Simulation summary

formula; symmetry; method; ΔE_f [eV/atom]
TiRu2Cu; P4/mmm; DFT-PBEsol; -0.12
BaNCSCl; P2_1/m; MACE-MPA-0+D3(BJ) (machine-learned potential); -1.29